Calculations on tBuCOOH adsorbed on amorphous SiO2 with 4.1 Si-CH3 per nm² (molecularly adsorbed at 0.69 per nm²) with RPBE-D3//r2SCAN+rVV10 (remark: not checked against measurements; one small patch, and a learned potential made the glass; at best metastable, as a reacted form is lower in r2SCAN+rVV10) yield an adsorption energy, defined as E(adsorbate/surface) − E(surface) − E(free adsorbate) of -0.55 eV.

Calculations on ZrCl4 adsorbed at the bare (010) face of β-Ga2O3 (molecularly adsorbed at 0.73 per nm²) with ωB97M-V//r2SCAN+rVV10 (remark: not checked against measurements; the surface is metastable, as it has a lower form; at best metastable, as a reacted form is lower in r2SCAN+rVV10; a bond of the surface opens) yield an adsorption energy, defined as E(adsorbate/surface) − E(surface) − E(free adsorbate) of -4.01 eV.

Calculations on ZnMe2 adsorbed on hydroxylated wurtzite ZnO(10-10), with 3.0 terminal OH, 3.0 bridging OH and 3.0 H2O per nm² (molecularly adsorbed at 0.75 per nm²) with rev-vdW-DF2//r2SCAN+rVV10 (remark: not checked against measurements) yield an adsorption energy, defined as E(adsorbate/surface) − E(surface) − E(free adsorbate) of -0.35 eV.

With ωB97M-V//r2SCAN+rVV10, we obtain for Mo(NtBu)2(NMe2)2 adsorbed on Si(100)-(2×1), with one OH and one H on each dimer, and every OH on the same side of the row (molecularly adsorbed at 0.42 per nm²) (remark: not checked against measurements; at best metastable, as a reacted form is lower in r2SCAN+rVV10) an adsorption energy, defined as E(adsorbate/surface) − E(surface) − E(free adsorbate) of -1.02 eV.

With RPBE-D3//r2SCAN+rVV10, we obtain for WCl5 adsorbed on hydroxylated monoclinic HfO2(-111), with 2.3 terminal OH and 2.3 bridging OH per nm² (coverage 0.76 per nm², intact) (remark: not checked against measurements; at best metastable, as a reacted form is lower in r2SCAN+rVV10; a bond of the surface opens) an adsorption energy, defined as E(adsorbate/surface) − E(surface) − E(free adsorbate) of -2.67 eV.

With RPBE//rev-vdW-DF2, we obtain for adsorbed CO on Si-terminated NiSi2(111) (remark: the same calculation in rev-vdW-DF2 missed its lab check) an energy of adsorption (negative = exothermic) of 0.03 eV and a formation energy w.r.t. CH4(g) + H2O(g) + H2(g) of 2.75 eV.

Calculations on adsorbed SiH2I2 on the silicon-terminated (210) surface of TiSi (indexed with b < c < a) with rev-vdW-DF2 (remark: this method missed its lab check; some starts fell apart, so it may be short-lived) yield an energy of adsorption (negative = exothermic) of -2.08 eV and a formation energy w.r.t. HI(g) + SiH4(g) + H2(g) of -3.42 eV.

Calculations on cyclo[CH2CH2CH2CH2CH2CH2] adsorbed on Si-terminated Mo5Si3(110) with r2SCAN+rVV10//rev-vdW-DF2 (remark: the same calculation in rev-vdW-DF2 missed its lab check) yield an energy of adsorption (negative = exothermic) of -0.52 eV and a formation energy ΔEf with respect to gaseous CH4 and H2 of 3.83 eV.

Calculations on the CH3OH adsorbate on the Al/Ni-terminated NiAl(110) facet with rev-vdW-DF2 (remark: this method missed its lab check) yield an energy of adsorption (negative = exothermic) of -0.72 eV and a formation energy w.r.t. CH4(g) + H2O(g) + H2(g) of 0.46 eV.

Calculations on imidazole adsorbed on TiN(111), with a full layer of O in the places of the next N (molecularly adsorbed at 1.08 per nm²) with vdW-DF2 (remark: not checked against measurements; an idealized termination; a bond of the surface opens) yield an adsorption energy, defined as E(adsorbate/surface) − E(surface) − E(free adsorbate) of -1.42 eV.

Calculations on 1,3-dimethylimidazol-2-ylidene adsorbed on Ru(0001), with a full layer of H in fcc hollows (molecularly adsorbed at 0.99 per nm²) with vdW-DF2 (remark: not checked against measurements; at best metastable, as a reacted form is lower in r2SCAN+rVV10) yield an adsorption energy, defined as E(adsorbate/surface) − E(surface) − E(free adsorbate) of -0.81 eV.

With HSE06-D3//r2SCAN+rVV10, we obtain for (benzene)(1,3-cyclohexadiene)ruthenium adsorbed on hydroxylated α-Al2O3(0001), with 15.3 bridging OH per nm² (molecularly adsorbed at 0.73 per nm²) (remark: not checked against measurements) an adsorption energy, defined as E(adsorbate/surface) − E(surface) − E(free adsorbate) of -0.95 eV.

Calculations on CH2CCCCH2 adsorbed on Co/Si-terminated CoSi2(110) with RPBE//rev-vdW-DF2 (remark: the same calculation in rev-vdW-DF2 missed its lab check) yield an energy of adsorption (negative = exothermic) of -1.86 eV and a formation energy ΔEf with respect to gaseous CH4 and H2 of 7.55 eV.

Calculations on SiH3Cl adsorbed on Ni/Si-terminated NiSi(111) with optB88-vdW//rev-vdW-DF2 (remark: the same calculation in rev-vdW-DF2 missed its lab check) yield an energy of adsorption (negative = exothermic) of -0.41 eV and a formation energy w.r.t. SiH4(g) + HCl(g) + H2(g) of -1.20 eV.

With optB88-vdW//rev-vdW-DF2, we obtain for Mo((CH3)3CN)2(N(CH3)2)2 adsorbed on Mo(321) (remark: the same calculation in rev-vdW-DF2 missed its lab check; some starts fell apart, so it may be short-lived) an energy of adsorption (negative = exothermic) of -4.67 eV and a formation energy referenced to solid Mo and gas-phase CH4, NH3 and H2 of 5.45 eV.

With vdW-DF2, we obtain for SiH3(NMe2) adsorbed on bare Ta(110) (coverage 0.81 per nm², intact) (remark: the same calculation in r2SCAN+rVV10 missed its lab check; at best metastable, as a reacted form is lower in r2SCAN+rVV10) an adsorption energy, defined as E(adsorbate/surface) − E(surface) − E(free adsorbate) of -1.60 eV.